Simulation summary

* Ni(acac)2/Al(CH3)3 thermal ALD process for Ni on Ni(111), doses: 10 Pa for 2 s then 100 Pa for 10 s, with 5 s purges, acac: acetylacetonate: a mean-field microkinetic model on rev-vdW-DF2 (worse than guessing on published processes) (remark: this model missed its lab check; may miss an oxide, with no Hubbard U; the model has no sink for the precursor's carbon, so any that stays limits growth; no growth of Ni, with solid C favoured; that may be false, as this functional puts deposition too far uphill; the co-reactant alone keeps depositing its own metal) net Ni growth per cycle at 200 °C 0.00 atoms/nm²
* thermal ALD of NiSi on Ni/Si-terminated NiSi(010) (axes b < a < c) from Ni(iPr-amd)2, then SiH4, then H2, doses: 10 Pa for 2 s then 100 Pa for 10 s then 100 Pa for 10 s, with 5 s purges, iPr-amd: N,N'-diisopropylacetamidinate: a mean-field microkinetic model on rev-vdW-DF2 (worse than guessing on published processes) (remark: this model missed its lab check; growth from the precursor alone may be false; the precursor already loosens a ligand as it lands; the model has no sink for the precursor's carbon, so any that stays limits growth; self-limited growth, off the film's composition, with solid Si3N4 favoured) net Ni growth per cycle at 300 °C 0.85 atoms/nm², net Si growth per cycle at 300 °C 1.7 atoms/nm², net Ni growth per cycle at 400 °C 1.0 atoms/nm², net Si growth per cycle at 400 °C 2.0 atoms/nm²